First-principles data

According to r2SCAN+D4, a lithium substitutional on aluminum in B8 AlP (substituted fraction x = 1/18) has a density of states within about 0.4 eV of the Fermi level of 0.274 states/eV per atom.

According to r2SCAN+SOC, Mg8Rh2Au [C2/m] has a density of states within about 0.4 eV of the Fermi level of 0.335 states/eV per atom.

According to vdW-DF2, a neutral zirconium vacancy in Pt$_{3}$Zr$_{2}$Se$_{10}$ [P$\bar{3}$m1] (supercell of 45 atoms) has a density of states within about 0.4 eV of the Fermi level of 0.321 states/eV per atom.

According to GGA-PBEsol, a nitrogen substitutional on carbon (next to 3 Hf and 3 W) in NbWHfC$_{3}$ [P3m1] (N doping level: 16.7%) has a density of states within about 0.4 eV of the Fermi level of 0.340 states/eV per atom.